1. C8H26Al2N4 (P-1), +2% biaxial strain in the (001) plane: r2SCAN+D3(BJ) mean electron effective mass 1.20 electron masses
2. Al5PSb4 (R3m), under biaxial strain of +0.5% in the (0001) plane: OFR2 mean electron effective mass 0.16 electron masses